Task: estimate the PBE0-D3(BJ) result for the gas-phase reaction SiCl3CH2CHCH2 → CH2CHCH2Cl + SiCl2 (remark: not checked against measurements).
Answer: enthalpy of reaction at 298 K 314.4 kJ mol⁻¹ and reaction entropy change, ΔS$_r$, at 298 K and 1 bar 176 J/(mol K)

Q: What does DFT (r2SCAN) give for a substitutional Re impurity at the Si site (Re$_{\mathrm{Si}}$) in 4H-SiC (on the quasi-cubic site of Si, net spin 2 μB at charge +1 and 1 μB at charge 0) (remark: such values missed their lab check)?
A: The reorganization energy in charge state +1, from the optimized geometry of charge state 0 is 0.28 eV, the S$_{HR}$ in charge state +1, from the geometry of charge state 0 is 7.2, the effective phonon energy ħΩ in charge state +1, along the +1/0 configuration coordinate is 29 meV, the reorganization energy in charge state 0, from the optimized geometry of charge state +1 is 0.24 eV, the S$_{HR}$ in charge state 0, from the geometry of charge state +1 is 6.4 and the effective phonon energy ħΩ in charge state 0, along the +1/0 configuration coordinate is 27 meV.

Task: estimate the rev-vdW-DF2 result for the breakup of surface-bound HCHO into surface-bound CH$_2$ and O fragments on (021)-oriented, Si-terminated C49 TiSi$_2$ (crystal axes chosen so that a < c < b) (remark: this method missed its lab check).
Answer: transition-state energy relative to the gas-phase reactant -1.35 eV

Task: estimate the ωB97M-V//ωB97X-D3(BJ) result for the gas-phase reaction HfCpCl3 + cyclo[OSiH2OSiH2OSiH2OSiH2] → Hf(OSiH2OSiH2OSiH2OSiH2(cyclo[CHCHCHCHCH]))Cl3 (second reactant: a molecular model of a siloxane ring of four Si; surface modeled: silica) (remark: not checked against measurements; another of the model's groups binds in the highest saddle, which may lie too low).
Answer: enthalpic barrier at 298 K from infinitely separated reactants along the singlet reaction path 156.1 kJ mol⁻¹

Q: What does DFT (r2SCAN) give for an O atom (bonded to 1 In, 1 Ga and 2 Zn; to 1 Ga and 2 Zn without the defect; 2.64 Å from the defect) at an O vacancy holding two H (charge 0; as two H on metals; the missing O was bonded to 3 Ga; nearest metals Ga at 1.6 Å, Ga at 2.1 Å, Ga at 2.8 Å, Ga at 2.9 Å and Zn at 3.3 Å) in non-crystalline InGaZnO$_4$ formed by cooling at 3 kelvin per picosecond (remark: not checked against measurements; a learned potential made the glass; includes a lasting rearrangement of the glass; with the core hole its sign may differ)?
A: The initial-state ΔBE(O 1s) vs. the O mean in the defect-free film is -0.23 eV and the initial-state chemical shift of the O 1s XPS binding energy from the same atom's defect-free value is 0.04 eV.

Q: What does harmonic free energies on r²SCAN+rVV10//rev-vdW-DF2 give for an adlayer of atomic I on Al-terminated Ni2Al3(10-11) (1.21 nm² cell) (remark: not checked against measurements; rough, and ignores reactions; a lower bound, as no denser layer was counted)?
A: The thermodynamic equilibrium coverage (T = 200 °C, p = 10 Pa I2) is 7.4 per nm², the thermodynamic equilibrium coverage (T = 300 °C, p = 10 Pa I2) is 7.4 per nm² and the thermodynamic equilibrium coverage (T = 400 °C, p = 10 Pa I2) is 7.4 per nm².

Q: What does optB88-vdW//rev-vdW-DF2 give for the conversion of adsorbed Rh(CH$_2$CHCH$_2$)(CO)$_2$ and adsorbed hydrogen into adsorbed Rh(CO)$_2$ and adsorbed CH$_3$CHCH$_2$ on Al/Rh-terminated RhAl(110) (remark: this method puts whole depositions too far uphill)?
A: The reaction energy for separately adsorbed reactants and products is -0.23 eV.

Task: estimate the HSE06 on r²SCAN+rVV10 geometries result for a freestanding (100)-oriented tetragonal ZrO$_2$ (P42/nmc) thin film with a thickness of 8 cation layers (indexed on a 3.6 × 3.6 × 5.2 Å cell, at +1.5% biaxial strain, bare) (remark: this method missed its lab check; it may have no barrier to the lower form; only metastable; the k-mesh can miss a band edge).
Answer: average bulk-referenced IP of the two surfaces 7.66 eV

Task: estimate the DFT (r2SCAN) result for O on N's site at the prismatic stacking fault on (11-20) in GaN (space group P63mc) (with a shift of 1/2[1-101], charge +1).
Answer: Q$_{Bader}$(O), site nearest the fault plane -1.35 e, nearest-neighbour distance of O at the site closest to the fault plane 1.952 angstrom, Bader charge on O in the bulk-like region far from the fault -1.35 e and shortest interatomic distance to O at a site far from the fault 2.029 angstrom

Task: estimate the r²SCAN+rVV10 result for the reaction B-O + HCl → B-Cl + H-O of one molecule with one B-O bond in BPSG with an atomic ratio B:P:Si = 3:2:14 (modeled as Si$_{28}$B$_6$P$_4$O$_{75}$) (at one 1.37 Å bond picked for a low transition state, with the attacked B bonded to 3 O, and the leaving O to 1 B and 1 Si at an angle of 118° to the bond, in the product) (remark: the glass is a bond-switching model; the attacked bond doesn't fully break).
Answer: separation between the B under attack and the departing O 1.60 angstrom, B–Cl distance (attacked atom to the molecule's Cl) 1.88 angstrom, Cl(molecule)–H(transferred) distance 2.75 angstrom and O(leaving)–H(transferred) distance 0.98 angstrom

Task: estimate the r²SCAN+rVV10 result for a 6-atom platinum nucleus on the surface of monolayer MoS$_2$ (lowest heaped or upright form).
Answer: shortest Pt-Pt distance in the cluster 2.50 angstrom, closest contact with a surface S atom 2.16 angstrom, net Bader charge of the cluster 0.02 e, cluster-projected net spin moment, Hirshfeld scheme 1.9 Bohr magnetons and cluster adhesion energy referenced to the unrelaxed gas-phase cluster in its supported shape (positive means bound) 6.18 eV

Q: What does harmonic transition-state theory on r²SCAN+rVV10//rev-vdW-DF2 give for RhCl(CO)$_2$* → RhCl(CO)* + CO* on Rh(111) precovered with 9.9 Si atoms/nm² (1.01 nm² cell) (remark: the same calculation in rev-vdW-DF2 missed its lab check on clean surfaces' barriers; a pose with a barely broken bond is lower; an adsorbed state may be short-lived; it may split as it lands; the slab's lower magnetic state isn't used; may be too fast, as any rise to the separated fragments isn't counted)?
A: The log₁₀ of the forward rate constant k$_f$ (s⁻¹) at 200 °C is 8.7, the log₁₀ of the forward rate constant k$_f$ (s⁻¹) at 300 °C is 9.7 and the log₁₀ of the forward rate constant k$_f$ (s⁻¹) at 400 °C is 10.4.

Q: What does B2GP-PLYP-D3(BJ)//ωB97X-D3(BJ) give for gaseous NbI2 (name: niobium diiodide) (remark: the doublet is spin-contaminated, so the true gap may differ much)?
A: The E$_{elec}$(S = 1/2) − E$_{elec}$(S = 3/2) is 0.55 eV.

Task: estimate the r²SCAN+rVV10 with PBEsol's Born charges and ε∞ result for the perovskite compound KTaO$_3$ ((001) film at +1% biaxial strain, space group Amm2, pseudocubic axes a ≤ b, single domain at 0 K and fixed strain) (remark: this method missed its lab check; the cell is polar, so this may be a frozen ferroelectric's response; the soft mode is very sensitive to the pseudopotentials).
Answer: out-of-plane differential permittivity averaged over fields from −1 to +1 MV/cm 80.4, induced polarization along the film normal at E = 1 MV/cm 7.03 μC/cm2 and volumetric energy storage density (ESD) at 1 MV/cm applied across the film thickness 3.33 J/cm³

Task: estimate the r²SCAN+rVV10 result for (001)-oriented polar orthorhombic Hf$_{0.5}$Zr$_{0.5}$O$_2$ (space group Pca2_1) between short-circuited oxygen-terminated RuO$_2$(100) electrodes (8 cation planes thick, ordered alloy, rutile RuO2 strained to fit the film, abrupt single-domain model, polarization counted from cubic fluorite, planes counted from the interface that the polarization points away from) (remark: not checked against measurements; the film became distorted at an interface).
Answer: DOS at the Fermi level in cation layer 7 0.0025 per eV per cation and DOS at the Fermi level in cation layer 8 0.050 per eV per cation

Q: What does optB88-vdW//rev-vdW-DF2 give for CH$_3$CCH* → CH$_3$CC* + H* on Ru/Si-terminated RuSi(110) with the CsCl structure (remark: not checked against measurements)?
A: The reaction energy for separately adsorbed reactants and products is 0.32 eV.